Simulation summary

Calculations on SnTa2O6 (C2/c, no. 15) (uniaxial strain ∥ [010]: +2%, transverse dimensions constant) with hybrid DFT (HSE06) yield a mean distance to the nearest neighbour of 1.934 Å, a shortest distance from Ta to its first shell of neighbours of 1.865 Å and a longest distance from Ta to its first shell of neighbours of 2.150 Å. Calculations on InB6N4As3 (Imm2) (on the lattice of InB6N4P3) with DFT (r2SCAN) yield a mean distance to the nearest neighbour of 1.775 Å and a mean distance from the As site to its 4 nearest neighbours of 1.939 Å. Calculations on MoMnFeZn (F-43m) (-4.5% biaxial strain in the (001) plane, other dimensions held) with DFT (PBEsol) yield a mean distance to the nearest neighbour of 2.432 Å, a shortest distance from Mn to its first shell of neighbours of 2.432 Å and a longest distance from Mn to its first shell of neighbours of 2.432 Å. Calculations on Cr5V3 (P4/mmm, no. 123) (+2% biaxial strain parallel to (110), zero out-of-plane strain) with DFT (r2SCAN) yield a mean distance to the nearest neighbour of 2.477 Å, a shortest distance from V to its first shell of neighbours of 2.503 Å and a longest distance from V to its first shell of neighbours of 2.584 Å. With DFT (r2SCAN), we obtain for GaPtTi4 (I422, no. 97) (+2.4% biaxial strain parallel to (110), zero out-of-plane strain) a mean distance to the nearest neighbour of 2.691 Å, a shortest distance from Ti to its first shell of neighbours of 2.717 Å and a longest distance from Ti to its first shell of neighbours of 2.778 Å. Calculations on C6H6N2O4Se (Cc, no. 9) (keeping the C6H6N2O4S lattice) with HSE06+D3 yield a mean distance to the nearest neighbour of 1.210 Å and a mean distance from the Se site to its 4 nearest neighbours of 1.726 Å. With r2SCAN+rVV10, we obtain for SnAt2 (R-3m, no. 166) (keeping the PbAt2 lattice) a mean distance to the nearest neighbour of 3.281 Å and a mean distance from the Sn site to its 6 nearest neighbours of 3.281 Å. Calculations on RuV7 (I4/mmm, no. 139) (uniaxial strain ∥ [001]: -4.5%, transverse dimensions constant) with DFT (r2SCAN) yield a mean distance to the nearest neighbour of 2.513 Å, a shortest distance from V to its first shell of neighbours of 2.503 Å and a longest distance from V to its first shell of neighbours of 2.977 Å. With hybrid DFT (HSE06), we obtain for WSe3O12 (C2, no. 5) (uniaxial strain ∥ [001]: +2%, transverse dimensions constant) a mean distance to the nearest neighbour of 1.791 Å, a shortest distance from O to its first shell of neighbours of 1.728 Å and a longest distance from O to its first shell of neighbours of 1.921 Å. Calculations on GaInBi2C2O2 (P3m1, no. 156) (keeping the Y2InGaC2O2 lattice) with DFT (PBEsol) yield a mean distance to the nearest neighbour of 2.089 Å and a mean distance from the Bi site to its 6 nearest neighbours of 2.454 Å. With hybrid DFT (HSE06), we obtain for triclinic V2Mg2O7 (+3% biaxial strain parallel to (001), zero out-of-plane strain) a mean distance to the nearest neighbour of 1.752 Å, a shortest distance from O to its first shell of neighbours of 1.621 Å and a longest distance from O to its first shell of neighbours of 1.783 Å. Calculations on ZrMg2Ga (I4/mmm) (on the lattice of ZrIn2Ga) with DFT (r2SCAN) yield a mean distance to the nearest neighbour of 2.904 Å and a mean distance from the Mg site to its 12 nearest neighbours of 3.097 Å. With DFT (r2SCAN), we obtain for PtCd7 (Fm-3m) a mean distance to the nearest neighbour of 3.036 Å, a lattice constant a of 8.587 Å and a mean distance from the Cd site to its 12 nearest neighbours of 3.036 Å. With r2SCAN+rVV10, we obtain for Sn4NbS8Se2 (P3m1, no. 156) ([11-20]–[0001] shear strain: +3%) a mean distance to the nearest neighbour of 2.566 Å, a shortest distance from Se to its first shell of neighbours of 2.640 Å and a longest distance from Se to its first shell of neighbours of 2.665 Å. With DFT (r2SCAN), we obtain for V2Ta5 (I4/mmm) (on the lattice of Zr2Ta5) a mean distance to the nearest neighbour of 2.903 Å and a mean distance from the V site to its 13 nearest neighbours of 3.013 Å. Calculations on Mo3Ti3CN2 (P31m, no. 157) (keeping the Zr3Ti3CN2 lattice) with DFT (r2SCAN) yield a mean distance to the nearest neighbour of 2.155 Å and a mean distance from the Mo site to its 3 nearest neighbours of 2.189 Å. With hybrid DFT (HSE06), we obtain for Sr2GeS3 (C2/c) (on the lattice of Sr2SnS3) a mean distance to the nearest neighbour of 2.769 Å and a mean distance from the Ge site to its 6 nearest neighbours of 2.965 Å. With hybrid DFT (HSE06), we obtain for Zn3Mg2Se2O3 (P1, no. 1) (keeping the Mg2Zn3S2O3 lattice) a mean distance to the nearest neighbour of 2.043 Å and a mean distance from the Se site to its 4 nearest neighbours of 2.429 Å. Calculations on Co7Cu (Fm-3m) (on the lattice of Pd7Cu) with DFT (PBEsol) yield a mean distance to the nearest neighbour of 2.718 Å and a mean distance from the Co site to its 12 nearest neighbours of 2.718 Å. Calculations on BiNiNb2 (P2_1/m, no. 11) (+1% biaxial strain parallel to (010), zero out-of-plane strain) with DFT (r2SCAN) yield a mean distance to the nearest neighbour of 2.618 Å, a shortest distance from Ni to its first shell of neighbours of 2.594 Å and a longest distance from Ni to its first shell of neighbours of 2.659 Å. Calculations on NiCoVSi3 (R3m, no. 160) (uniaxial strain ∥ [1-100]: +2.25%, transverse dimensions constant) with DFT (r2SCAN) yield a mean distance to the nearest neighbour of 2.328 Å, a shortest distance from Si to its first shell of neighbours of 2.321 Å and a longest distance from Si to its first shell of neighbours of 2.706 Å. Calculations on BaKAs (F-43m, no. 216) (keeping the KBaSb lattice) with hybrid DFT (HSE06) yield a mean distance to the nearest neighbour of 3.569 Å and a mean distance from the As site to its 8 nearest neighbours of 3.569 Å. With DFT (r2SCAN), we obtain for CuAuPd6 (P4/mmm, no. 123) (uniaxial strain ∥ [001]: +2.4%, transverse dimensions constant) a mean distance to the nearest neighbour of 2.738 Å, a shortest distance from Cu to its first shell of neighbours of 2.731 Å and a longest distance from Cu to its first shell of neighbours of 2.761 Å. Calculations on Co3CuSe4S4 (C2/m) (+1.5% shear strain between [010] and [100]) with DFT (r2SCAN) yield a mean distance to the nearest neighbour of 2.277 Å, a shortest distance from Cu to its first shell of neighbours of 2.260 Å and a longest distance from Cu to its first shell of neighbours of 2.261 Å. With hybrid DFT (HSE06), we obtain for Sr3SiO (Imma, no. 74) (+1% biaxial strain parallel to (100), zero out-of-plane strain) a mean distance to the nearest neighbour of 2.687 Å, a shortest distance from Si to its first shell of neighbours of 3.185 Å and a longest distance from Si to its first shell of neighbours of 4.032 Å. Calculations on a 2D form of Ge3S4Se2 (keeping the Sn3S4Se2 lattice) with DFT (PBEsol) yield a mean distance to the nearest neighbour of 2.491 Å, a height between the outermost atoms of 2.938 Å and a mean distance from the Ge site to its 6 nearest neighbours of 2.531 Å. With DFT (r2SCAN), we obtain for CdPd2Ba (Pmmn, no. 59) (keeping the BaPd2Ga lattice) a mean distance to the nearest neighbour of 2.805 Å and a mean distance from the Cd site to its 6 nearest neighbours of 2.689 Å. Calculations on AuPt3Ce4 (Pmm2, no. 25) (keeping the La4Pt3Au lattice) with DFT (PBEsol) yield a mean distance to the nearest neighbour of 2.971 Å and a mean distance from the Ce site to its 7 nearest neighbours of 3.090 Å. Calculations on Cr2ScSi2 (I4/mmm, no. 139) (keeping the SmCr2Si2 lattice) with DFT (PBEsol) yield a mean distance to the nearest neighbour of 2.524 Å and a mean distance from the Sc site to its 16 nearest neighbours of 3.133 Å. With DFT (PBEsol), we obtain for GaAlNi3V (Pmm2, no. 25) (keeping the TaNi3AlGa lattice) a mean distance to the nearest neighbour of 2.523 Å and a mean distance from the V site to its 12 nearest neighbours of 2.651 Å. With DFT (r2SCAN), we obtain for CoCsCl3 (P6_3/mmc, no. 194) (+2.25% biaxial strain parallel to (0001), zero out-of-plane strain) a mean distance to the nearest neighbour of 2.693 Å, a shortest distance from Co to its first shell of neighbours of 2.439 Å and a longest distance from Co to its first shell of neighbours of 2.439 Å. Calculations on Ni4Mn2NbTa (P4/mmm, no. 123) (uniaxial strain ∥ [001]: +1%, transverse dimensions constant) with DFT (r2SCAN) yield a mean distance to the nearest neighbour of 2.606 Å, a shortest distance from Ni to its first shell of neighbours of 2.606 Å and a longest distance from Ni to its first shell of neighbours of 2.652 Å.